Compound; Symmetry; Case; Method; Work function Φ [eV]
CoNiGe₂ (010); Pmc2₁; 5.9 Å thick film; DFT-LDA; 4.42
Pd₂PtCo₃O₆; -; (100) film, slab thickness of about 13 Å, indexed in the ordered cell, O atoms nearest the surface replaced with S; DFT (PBE); 5.09
Ni₂GeSi (001); P2₁; 13.8 Å thick film; r²SCAN+rVV10; 4.69
HfW (100); Cmmm; 8.3 Å thick film; DFT (PBEsol); 3.71